First-principles data

| formula | case | theory | remark | result |
|---|---|---|---|---|
| a free-standing (010) film of 6 cation layers cut from monoclinic (P21/c) Hf0.5Zr0.5O2 | Hf and Zr in alternate planes, bare | r2SCAN+rVV10 | not checked against measurements | specific surface energy (mean of both faces) 1.69 J/m2; energy measured from that of the bulk P21/c monoclinic structure 466.4 meV per cation; absolute value of the vacuum-level discontinuity across the film 0.02 eV |
| a free-standing (011) film of 8 cation layers cut from monoclinic (P21/c) ZrO2 | with 4 H2O taken up on each face per 38 Å² cell | r2SCAN+rVV10 | this method missed its lab check | specific surface energy (mean of both faces, relative to the crystal and free H2O at 0 K) -0.53 J/m2; adsorption energy per H2O relative to the bare film (negative if favorable) -1.377 eV |
| substrate-free HfO2 film 5 cation layers thick, cut parallel to the (101) plane of the tetragonal P42/nmc crystal | hkl in the 3.6 × 3.6 × 5.2 Å cell setting, 4 H2O/45 Å² adsorbed on each face | one-shot HSE06 on r2SCAN+rVV10 orbitals and geometries | the same calculation in r2SCAN+rVV10 missed its lab check; it may have no barrier to the lower form; only metastable | specific surface energy (mean of both faces, relative to the crystal and free H2O at 0 K) -0.29 J/m2; adsorption energy per H2O relative to the bare film (negative if favorable) -1.039 eV |
| unsupported (112) thin film of I41/amd anatase TiO2 with a thickness of 3 metal-atom layers | clean surface | r2SCAN+rVV10 | not checked against measurements | specific surface energy (mean of both faces) 1.14 J/m2; absolute value of the vacuum-level discontinuity across the film 0.00 eV |